crystal	symmetry	functional	result
monoclinic As1 Cu1 P1	No. 14	HSE06	computed minimum direct band gap 1.42 eV; computed band gap including spin-orbit coupling 1.27 eV
Ra2PoSe2	I4/mmm	HSE06	computed minimum direct band gap 2.28 eV; computed band gap including spin-orbit coupling 1.47 eV; computed smallest same-k valence-to-conduction gap with SOC 1.82 eV